Relaxed structures from a DFT study of Na on Al's site at the threading edge (a-type) dislocation in AlN (P63mc)

They can include metastable forms and reference structures, such as a clean host or a free molecule. Learned potentials proposed many of the starting structures, and made any amorphous part.

The defect in the dipole's cell (Al339N340Na, charge -2), relaxed in r2SCAN:
680
Lattice="26.4386 0 -0.0002 1.6211 26.9622 -0.0001 0 0 9.9566" pbc="T T T"
Al 18.093 19.347 0.002
Al 20.061 21.997 0.028
Al 16.945 22.118 0
Al 18.783 24.661 0
N 20.833 19.028 1.745
N 8.985 9.059 1.829
N 22.198 16.239 1.837
N 25.1 16.396 1.843
N 23.585 18.99 1.754
N 20.029 21.996 1.83
N 24.274 21.951 1.805
N 18.908 0.208 1.901
N 22.181 0.176 1.898
N 25.495 0.285 1.897
N 2.372 0.432 1.898
N 15.588 0.38 1.904
N 5.691 0.596 1.901
N 12.274 0.562 1.904
N 8.983 0.662 1.904
N 20.563 2.835 1.897
N 23.802 2.845 1.898
N 0.641 2.948 1.899
N 17.316 2.91 1.901
N 3.954 3.107 1.901
N 14.016 3.081 1.904
N 7.314 3.307 1.905
N 10.664 3.294 1.907
N 19.003 5.526 1.897
N 22.184 5.489 1.894
N 25.375 5.53 1.896
N 15.798 5.641 1.903
N 2.164 5.654 1.901
N 5.459 5.866 1.91
N 12.516 5.856 1.912
N 8.983 6.248 1.938
N 20.658 8.193 1.885
N 23.724 8.189 1.884
N 17.614 8.288 1.888
N 26.779 8.281 1.885
N 3.34 8.466 1.883
N 14.626 8.467 1.887
N 11.755 8.746 1.864
N 6.213 8.752 1.862
N 22.194 10.886 1.872
N 25.181 10.942 1.873
N 19.211 10.958 1.877
N 1.691 11.121 1.877
N 16.271 11.14 1.882
N 4.594 11.372 1.875
N 13.371 11.377 1.879
N 7.488 11.62 1.864
N 10.48 11.62 1.865
N 20.719 13.613 1.859
N 23.674 13.596 1.854
N 17.801 13.809 1.874
N 26.6 13.774 1.865
N 3.065 14.024 1.875
N 14.896 14.042 1.881
N 5.991 14.236 1.875
N 11.973 14.242 1.878
N 8.983 14.309 1.875
N 19.303 16.45 1.861
N 1.541 16.681 1.867
N 16.418 16.713 1.878
N 4.479 16.879 1.875
N 13.48 16.895 1.882
N 7.473 16.982 1.88
N 10.488 16.987 1.882
N 26.367 19.332 1.857
N 18.026 19.375 1.88
N 2.879 19.512 1.872
N 15.068 19.543 1.884
N 5.909 19.63 1.881
N 12.041 19.647 1.887
N 8.977 19.677 1.886
N 16.915 22.113 1.901
N 27.414 22.054 1.889
N 4.187 22.214 1.888
N 7.38 22.31 1.891
N 10.558 22.327 1.893
N 13.732 22.26 1.895
N 22.156 24.434 1.901
N 25.549 24.601 1.899
N 2.421 24.732 1.893
N 18.766 24.663 1.908
N 15.47 24.82 1.901
N 5.711 24.883 1.895
N 12.209 24.945 1.9
N 8.968 24.967 1.898
Na 22.169 20.892 2.268
Al 23.681 15.379 2.45
Al 22.202 18.052 2.384
Al 25.006 18.197 2.424
Al 25.794 21.085 2.42
Al 23.923 23.617 2.44
Al 18.931 2.008 2.478
Al 22.179 1.973 2.476
Al 25.459 2.069 2.478
Al 2.324 2.219 2.479
Al 15.637 2.169 2.481
Al 5.66 2.396 2.48
Al 12.312 2.364 2.481
Al 8.987 2.474 2.481
Al 20.586 4.628 2.48
Al 23.785 4.638 2.48
Al 0.574 4.736 2.482
Al 17.379 4.705 2.482
Al 3.847 4.892 2.485
Al 14.122 4.869 2.486
Al 7.21 5.097 2.504
Al 10.774 5.084 2.507
Al 19.106 7.322 2.484
Al 22.19 7.284 2.481
Al 25.279 7.325 2.482
Al 1.909 7.443 2.486
Al 16.053 7.435 2.488
Al 4.906 7.63 2.49
Al 13.064 7.622 2.491
Al 7.728 7.933 2.498
Al 10.238 7.926 2.498
Al 20.684 9.987 2.478
Al 23.702 9.983 2.477
Al 17.69 10.086 2.482
Al 26.705 10.078 2.479
Al 3.222 10.264 2.481
Al 14.744 10.27 2.484
Al 6.121 10.528 2.48
Al 11.846 10.525 2.482
Al 8.984 10.759 2.48
Al 19.215 12.75 2.474
Al 22.193 12.674 2.467
Al 25.178 12.732 2.469
Al 1.677 12.92 2.474
Al 16.288 12.942 2.479
Al 4.586 13.163 2.478
Al 13.379 13.17 2.482
Al 7.502 13.372 2.484
Al 10.464 13.373 2.485
Al 20.709 15.398 2.456
Al 17.805 15.609 2.474
Al 26.599 15.569 2.462
Al 3.057 15.822 2.473
Al 14.905 15.841 2.48
Al 5.996 16.013 2.481
Al 11.965 16.019 2.484
Al 8.981 16.082 2.484
Al 19.408 18.259 2.451
Al 1.439 18.483 2.462
Al 16.513 18.515 2.477
Al 4.415 18.666 2.474
Al 13.535 18.683 2.482
Al 7.451 18.765 2.479
Al 10.504 18.77 2.481
Al 18.51 21.133 2.463
Al 2.611 21.286 2.46
Al 15.295 21.322 2.476
Al 5.803 21.413 2.471
Al 12.13 21.432 2.477
Al 8.972 21.462 2.476
Al 20.398 23.67 2.463
Al 27.229 23.828 2.457
Al 17.089 23.895 2.472
Al 4.093 23.996 2.469
Al 13.816 24.048 2.476
Al 7.353 24.098 2.474
Al 10.584 24.117 2.477
Al 22.163 26.256 2.466
Al 18.838 26.433 2.482
Al 25.481 26.366 2.474
Al 2.359 26.513 2.473
Al 15.523 26.612 2.478
Al 5.678 26.673 2.475
Al 12.233 26.743 2.478
Al 8.968 26.764 2.477
N 8.984 10.728 4.337
N 23.693 15.336 4.326
N 20.693 15.355 4.334
N 26.611 15.548 4.349
N 22.19 17.948 4.266
N 25.005 18.173 4.314
N 19.426 18.252 4.35
N 18.925 2.035 4.39
N 22.183 2.001 4.388
N 25.46 2.093 4.388
N 2.327 2.249 4.389
N 15.634 2.192 4.393
N 5.666 2.425 4.395
N 12.306 2.392 4.397
N 8.987 2.499 4.396
N 20.587 4.642 4.384
N 17.38 4.72 4.388
N 23.786 4.654 4.384
N 0.571 4.753 4.386
N 3.844 4.914 4.391
N 14.124 4.887 4.394
N 7.226 5.129 4.399
N 10.754 5.118 4.401
N 19.11 7.318 4.376
N 22.19 7.283 4.375
N 25.276 7.323 4.374
N 1.895 7.435 4.373
N 16.066 7.424 4.376
N 4.875 7.605 4.369
N 13.095 7.596 4.371
N 7.697 7.843 4.35
N 10.27 7.837 4.351
N 20.681 9.972 4.367
N 23.705 9.969 4.365
N 17.683 10.068 4.371
N 26.713 10.06 4.367
N 3.229 10.243 4.369
N 14.738 10.247 4.373
N 6.126 10.498 4.361
N 11.841 10.494 4.363
N 22.192 12.649 4.352
N 19.2 12.724 4.36
N 25.191 12.707 4.354
N 1.693 12.897 4.363
N 16.274 12.92 4.37
N 4.602 13.138 4.366
N 13.364 13.145 4.37
N 7.511 13.35 4.359
N 10.456 13.351 4.361
N 17.799 15.592 4.363
N 3.072 15.799 4.363
N 14.893 15.819 4.372
N 6.007 15.996 4.366
N 11.957 16.003 4.37
N 8.982 16.069 4.368
N 1.439 18.461 4.354
N 16.52 18.496 4.37
N 4.417 18.657 4.369
N 13.536 18.673 4.377
N 7.453 18.761 4.374
N 10.504 18.765 4.376
N 18.558 21.132 4.398
N 25.765 21.076 4.38
N 2.602 21.294 4.378
N 15.311 21.327 4.389
N 5.802 21.423 4.38
N 12.135 21.439 4.384
N 8.973 21.471 4.382
N 20.451 23.693 4.392
N 23.859 23.66 4.383
N 17.09 23.919 4.39
N 27.229 23.859 4.378
N 4.098 24.021 4.382
N 7.357 24.118 4.385
N 10.584 24.134 4.386
N 13.814 24.067 4.389
N 22.16 26.304 4.388
N 18.841 26.448 4.397
N 25.475 26.384 4.391
N 2.364 26.545 4.386
N 15.517 26.639 4.393
N 5.685 26.703 4.388
N 8.97 26.789 4.39
N 12.23 26.767 4.392
Al 5.442 5.873 4.945
Al 12.533 5.859 4.947
Al 8.983 6.303 4.868
Al 8.985 9.001 4.95
Al 22.2 16.243 4.914
Al 25.073 16.414 4.938
Al 23.483 19.018 4.939
Al 26.294 19.312 4.942
N 22.204 20.774 4.94
Al 18.91 0.22 4.964
Al 22.181 0.187 4.962
Al 25.482 0.29 4.965
Al 15.6 0.383 4.968
Al 2.366 0.452 4.965
Al 5.69 0.615 4.965
Al 12.279 0.577 4.966
Al 8.985 0.677 4.965
Al 20.564 2.845 4.966
Al 17.319 2.925 4.966
Al 23.801 2.858 4.964
Al 0.634 2.964 4.965
Al 3.949 3.129 4.964
Al 14.022 3.096 4.965
Al 7.314 3.329 4.958
Al 10.666 3.316 4.959
Al 19.01 5.532 4.966
Al 22.185 5.497 4.965
Al 25.369 5.54 4.964
Al 15.811 5.648 4.963
Al 2.15 5.663 4.961
Al 20.66 8.193 4.967
Al 23.722 8.191 4.966
Al 17.62 8.283 4.97
Al 26.773 8.279 4.967
Al 3.33 8.454 4.969
Al 14.636 8.453 4.971
Al 6.215 8.718 4.962
Al 11.754 8.711 4.964
Al 22.194 10.884 4.963
Al 25.184 10.939 4.964
Al 19.208 10.952 4.967
Al 1.695 11.112 4.966
Al 16.268 11.129 4.97
Al 4.602 11.354 4.967
Al 13.363 11.357 4.97
Al 7.498 11.593 4.968
Al 10.47 11.593 4.969
Al 20.717 13.611 4.958
Al 23.676 13.595 4.954
Al 17.802 13.808 4.965
Al 26.601 13.773 4.958
Al 3.072 14.01 4.964
Al 14.89 14.026 4.97
Al 6 14.22 4.969
Al 11.964 14.225 4.972
Al 8.983 14.296 4.97
Al 19.339 16.472 4.951
Al 1.529 16.672 4.957
Al 16.431 16.703 4.969
Al 4.475 16.868 4.967
Al 13.484 16.882 4.974
Al 7.472 16.975 4.971
Al 10.489 16.979 4.973
Al 20.972 19.089 5.01
Al 18.099 19.357 4.963
Al 2.842 19.504 4.964
Al 15.104 19.532 4.975
Al 5.896 19.629 4.969
Al 12.054 19.643 4.974
Al 8.976 19.677 4.972
Al 23.968 21.852 4.999
Al 16.991 22.113 4.969
Al 27.338 22.056 4.95
Al 4.162 22.223 4.963
Al 7.374 22.32 4.967
Al 10.564 22.335 4.969
Al 13.757 22.265 4.97
Al 22.161 24.465 4.952
Al 18.808 24.621 4.969
Al 25.506 24.559 4.956
Al 2.402 24.742 4.961
Al 15.488 24.826 4.968
Al 5.704 24.899 4.964
Al 8.969 24.981 4.966
Al 12.216 24.957 4.967
Al 20.334 21.899 5.068
N 11.756 8.746 6.843
N 6.212 8.753 6.84
N 8.985 9.06 6.807
N 22.194 10.885 6.849
N 7.488 11.62 6.842
N 10.48 11.62 6.844
N 20.72 13.612 6.836
N 23.675 13.592 6.83
N 26.595 13.781 6.844
N 22.203 16.217 6.777
N 25.081 16.413 6.816
N 19.332 16.476 6.833
N 1.533 16.684 6.845
N 23.549 19.022 6.781
N 26.351 19.33 6.819
N 18.051 19.377 6.841
N 18.91 0.206 6.88
N 22.18 0.169 6.877
N 25.486 0.269 6.877
N 2.37 0.428 6.876
N 15.591 0.373 6.881
N 5.691 0.595 6.879
N 12.275 0.56 6.882
N 8.983 0.661 6.882
N 20.564 2.832 6.876
N 23.801 2.842 6.876
N 0.638 2.943 6.877
N 17.316 2.909 6.88
N 3.953 3.106 6.88
N 14.017 3.079 6.882
N 7.314 3.306 6.884
N 10.665 3.294 6.885
N 19.004 5.525 6.875
N 22.185 5.487 6.872
N 25.374 5.529 6.874
N 15.798 5.641 6.882
N 2.163 5.652 6.88
N 5.458 5.866 6.889
N 12.517 5.855 6.89
N 8.983 6.248 6.916
N 20.658 8.192 6.863
N 23.724 8.189 6.862
N 17.614 8.288 6.866
N 26.779 8.28 6.863
N 3.339 8.466 6.862
N 14.627 8.469 6.865
N 25.181 10.941 6.85
N 19.212 10.958 6.854
N 1.689 11.124 6.856
N 16.273 11.144 6.861
N 4.593 11.373 6.854
N 13.372 11.378 6.857
N 17.808 13.82 6.853
N 3.063 14.025 6.853
N 14.899 14.044 6.859
N 5.99 14.236 6.853
N 11.975 14.242 6.856
N 8.983 14.31 6.854
N 16.428 16.718 6.857
N 4.475 16.88 6.854
N 13.485 16.895 6.861
N 7.472 16.982 6.858
N 10.49 16.987 6.86
N 20.926 19.116 6.858
N 2.869 19.513 6.85
N 15.081 19.543 6.863
N 5.906 19.63 6.86
N 12.046 19.647 6.865
N 8.977 19.677 6.864
N 24.09 21.837 6.883
N 20.153 21.936 6.904
N 16.936 22.114 6.87
N 27.385 22.053 6.853
N 4.18 22.213 6.864
N 7.379 22.309 6.869
N 10.559 22.326 6.871
N 13.738 22.26 6.872
N 22.154 24.441 6.875
N 25.52 24.549 6.869
N 18.78 24.639 6.878
N 2.415 24.725 6.871
N 15.475 24.816 6.879
N 5.71 24.881 6.873
N 12.21 24.944 6.878
N 8.968 24.966 6.876
Al 22.449 20.582 7.204
Al 22.194 12.671 7.446
Al 25.178 12.73 7.448
Al 20.714 15.389 7.436
Al 23.681 15.365 7.431
Al 26.589 15.577 7.441
Al 22.209 17.944 7.411
Al 25.017 18.198 7.418
Al 19.426 18.282 7.431
Al 1.432 18.485 7.443
Al 18.525 21.137 7.414
Al 25.809 21.069 7.417
Al 2.603 21.287 7.437
Al 15.304 21.324 7.447
Al 5.8 21.413 7.449
Al 23.871 23.612 7.445
Al 20.416 23.667 7.443
Al 27.224 23.823 7.442
Al 17.093 23.893 7.448
Al 4.091 23.994 7.448
Al 22.161 26.258 7.45
Al 25.471 26.339 7.45
Al 18.93 2.006 7.456
Al 22.181 1.969 7.455
Al 25.454 2.06 7.456
Al 2.323 2.216 7.457
Al 15.638 2.165 7.458
Al 5.66 2.395 7.458
Al 12.313 2.363 7.459
Al 8.987 2.474 7.459
Al 20.586 4.626 7.459
Al 23.785 4.636 7.458
Al 0.572 4.732 7.46
Al 17.379 4.704 7.461
Al 3.846 4.891 7.463
Al 14.122 4.868 7.464
Al 7.21 5.097 7.482
Al 10.774 5.084 7.485
Al 19.106 7.321 7.462
Al 22.19 7.283 7.459
Al 25.279 7.324 7.46
Al 1.908 7.442 7.464
Al 16.053 7.435 7.466
Al 4.905 7.63 7.468
Al 13.064 7.623 7.469
Al 7.728 7.933 7.476
Al 10.239 7.927 7.477
Al 20.684 9.986 7.456
Al 23.702 9.982 7.455
Al 17.69 10.087 7.461
Al 26.705 10.077 7.458
Al 3.221 10.265 7.459
Al 14.746 10.272 7.462
Al 6.121 10.528 7.458
Al 11.847 10.525 7.46
Al 8.984 10.759 7.458
Al 19.217 12.75 7.452
Al 1.674 12.924 7.452
Al 16.293 12.948 7.457
Al 4.584 13.164 7.457
Al 13.382 13.171 7.46
Al 7.502 13.373 7.462
Al 10.465 13.373 7.463
Al 17.822 15.624 7.45
Al 3.052 15.824 7.452
Al 14.912 15.844 7.459
Al 5.994 16.014 7.459
Al 11.969 16.02 7.462
Al 8.982 16.082 7.462
Al 16.531 18.52 7.456
Al 4.411 18.668 7.453
Al 13.543 18.684 7.459
Al 7.45 18.765 7.457
Al 10.506 18.771 7.459
Al 12.133 21.432 7.454
Al 8.972 21.462 7.454
Al 13.818 24.047 7.454
Al 7.353 24.097 7.452
Al 10.584 24.116 7.455
Al 18.841 26.422 7.45
Al 2.357 26.508 7.452
Al 15.524 26.61 7.455
Al 5.678 26.672 7.453
Al 12.234 26.742 7.456
Al 8.968 26.764 7.455
N 22.208 17.872 9.244
N 4.875 7.605 9.347
N 13.094 7.596 9.349
N 7.697 7.843 9.328
N 10.27 7.837 9.329
N 20.681 9.971 9.345
N 23.705 9.968 9.343
N 17.682 10.066 9.348
N 26.713 10.059 9.345
N 3.229 10.243 9.347
N 6.126 10.498 9.339
N 11.841 10.494 9.341
N 8.984 10.728 9.316
N 22.192 12.645 9.33
N 19.199 12.719 9.337
N 25.194 12.702 9.332
N 1.693 12.897 9.341
N 16.273 12.919 9.347
N 4.602 13.138 9.344
N 13.364 13.145 9.348
N 7.511 13.35 9.337
N 10.456 13.351 9.339
N 20.694 15.345 9.315
N 23.695 15.324 9.307
N 26.608 15.547 9.325
N 17.8 15.591 9.337
N 3.071 15.798 9.341
N 14.893 15.818 9.349
N 6.006 15.996 9.344
N 11.957 16.003 9.348
N 8.982 16.068 9.346
N 19.393 18.237 9.294
N 25.023 18.166 9.276
N 1.443 18.46 9.333
N 16.515 18.497 9.349
N 4.419 18.657 9.346
N 22.507 20.647 9.266
N 18.48 21.127 9.344
N 25.829 21.066 9.329
N 18.925 2.037 9.368
N 22.183 1.999 9.366
N 25.459 2.092 9.364
N 2.327 2.249 9.367
N 15.632 2.197 9.37
N 5.666 2.425 9.373
N 12.304 2.393 9.375
N 8.986 2.499 9.374
N 20.587 4.641 9.362
N 17.38 4.721 9.366
N 23.786 4.653 9.362
N 0.571 4.752 9.363
N 3.844 4.914 9.369
N 14.123 4.889 9.371
N 7.226 5.129 9.378
N 10.753 5.118 9.379
N 19.11 7.317 9.354
N 22.19 7.282 9.353
N 25.276 7.322 9.352
N 1.896 7.434 9.351
N 16.066 7.424 9.354
N 14.738 10.247 9.351
N 13.533 18.672 9.354
N 7.453 18.76 9.352
N 10.503 18.765 9.354
N 2.612 21.296 9.352
N 15.293 21.329 9.362
N 5.805 21.423 9.357
N 12.13 21.439 9.362
N 8.972 21.471 9.36
N 20.414 23.739 9.361
N 23.859 23.673 9.351
N 17.081 23.923 9.371
N 27.231 23.857 9.36
N 4.099 24.022 9.36
N 7.357 24.119 9.363
N 10.583 24.135 9.365
N 13.811 24.069 9.367
N 22.157 26.301 9.37
N 25.476 26.379 9.363
N 2.365 26.545 9.364
N 18.832 26.464 9.367
N 15.515 26.643 9.371
N 5.685 26.704 9.366
N 8.97 26.789 9.368
N 12.229 26.768 9.37
Al 8.984 6.303 9.846
Al 18.909 0.222 9.942
Al 22.183 0.183 9.939
Al 25.481 0.288 9.941
Al 15.594 0.393 9.946
Al 2.366 0.453 9.943
Al 5.69 0.616 9.943
Al 12.277 0.579 9.944
Al 8.984 0.678 9.943
Al 20.565 2.844 9.943
Al 17.318 2.925 9.944
Al 23.801 2.857 9.943
Al 0.634 2.964 9.942
Al 3.949 3.129 9.942
Al 14.02 3.098 9.943
Al 7.313 3.33 9.936
Al 10.666 3.317 9.937
Al 19.01 5.532 9.944
Al 22.185 5.496 9.943
Al 25.369 5.54 9.942
Al 15.811 5.649 9.941
Al 2.15 5.663 9.939
Al 5.442 5.873 9.923
Al 12.532 5.861 9.925
Al 20.66 8.192 9.945
Al 23.722 8.19 9.944
Al 17.62 8.282 9.948
Al 26.774 8.278 9.945
Al 3.33 8.454 9.947
Al 14.636 8.454 9.949
Al 6.215 8.718 9.94
Al 11.753 8.711 9.942
Al 8.985 9.001 9.928
Al 19.208 10.95 9.946
Al 22.194 10.882 9.943
Al 25.185 10.936 9.943
Al 1.695 11.112 9.944
Al 16.267 11.129 9.947
Al 4.602 11.354 9.946
Al 13.363 11.357 9.948
Al 7.498 11.593 9.946
Al 10.47 11.593 9.947
Al 20.714 13.603 9.939
Al 23.679 13.587 9.935
Al 17.801 13.807 9.942
Al 26.601 13.774 9.936
Al 3.072 14.01 9.942
Al 14.89 14.026 9.948
Al 6 14.22 9.947
Al 8.983 14.296 9.948
Al 22.203 16.211 9.94
Al 25.07 16.418 9.924
Al 19.338 16.468 9.936
Al 1.527 16.671 9.935
Al 16.431 16.701 9.945
Al 4.474 16.868 9.945
Al 7.472 16.975 9.949
Al 20.969 19.03 9.912
Al 23.485 19.023 9.904
Al 26.297 19.308 9.934
Al 2.844 19.505 9.942
Al 5.897 19.629 9.947
Al 8.976 19.677 9.95
Al 24.025 21.816 9.929
Al 27.352 22.053 9.942
Al 4.166 22.224 9.942
Al 7.375 22.32 9.945
Al 10.562 22.335 9.948
Al 13.747 22.266 9.949
Al 22.161 24.455 9.939
Al 25.502 24.555 9.947
Al 2.403 24.743 9.941
Al 15.48 24.832 9.947
Al 5.705 24.9 9.943
Al 8.968 24.981 9.945
Al 12.213 24.958 9.946
Al 11.964 14.225 9.95
Al 13.483 16.882 9.951
Al 10.488 16.979 9.951
Al 15.098 19.532 9.953
Al 12.052 19.643 9.952
